DFT results

amorphous SiO2 with 4.1 OH/nm², reaction [C2H3O2]* + Ru(chd)(CO)3 → [C2H3O2]Ru(chd)(CO)2* + CO (Ru(chd)(CO)3 = tricarbonyl(1,3-cyclohexadiene)ruthenium) at a full inhibitor layer of acetic acid (bound by AcOH + OH* → C2H3O2* + H2O; 3.4 per nm²), surface cell area 1.45 nm²; optB88-vdW//r²SCAN+rVV10 (remark: not checked against measurements; one patch of a glass that a learned potential made; the slab has a lower form); reaction energy with the products still adsorbed, referenced to the separated reactants: 0.32 eV; reaction energy including product desorption, relative to the separated reactants: 0.65 eV